1. calcium titanium lead oxide (CaTiPb₂O₆) (P4mm): GLLB-SC electron effective mass m* 0.44 m_e
2. S₈O (Pca2₁), pressurized to 6 GPa: r2SCAN+D3(BJ) electron effective mass m* 1.14 m_e
3. Ge2H6O2S (Cmcm), -2.25% uniaxial strain along [010]: rVV10 electron effective mass m* 0.76 m_e
4. In₃AlP₃As (P3m1), -2.25% (0001) biaxial strain: r2SCAN electron effective mass m* 0.10 m_e
5. intermetallic KSrBi (P4/nmm): TASK electron effective mass m* 0.27 m_e
6. Ge8H19AlCl2N2 (P21): rev-vdW-DF2 electron effective mass m* 1.50 m_e
7. Sn₅SSe₉ (P3m1): LDA electron effective mass m* 0.31 m_e
8. cesium lead fluoride (Cs₂PbF₆) (Fm3̄m): r2SCAN electron effective mass m* 1.14 m_e
9. CaAlSbS (R3m): TASK electron effective mass m* 0.39 m_e
10. C₆H₆N₂O₂Te (P1̄): LDA electron effective mass m* 1.99 m_e
11. Cs2PbCl2At2 (I4/mmm): PBEsol electron effective mass m* 0.31 m_e
12. cadmium mercury magnesium telluride (Cd₂HgMgTe₄) (Cm): GLLB-SC electron effective mass m* 0.08 m_e
13. Mg2GeO4 (Fd-3m), at 5 GPa: WC electron effective mass m* 0.32 m_e
14. cadmium mercury zinc telluride (Cd₂HgZn₂Te₅) (I4̄m2): TASK electron effective mass m* 0.12 m_e
15. GaBN₂ (P6̄m2): TASK electron effective mass m* 0.87 m_e
16. Mg₂SnSiN₄ (I4̄2m), pressurized to 1.5 GPa: PBEsol+D3 electron effective mass m* 0.24 m_e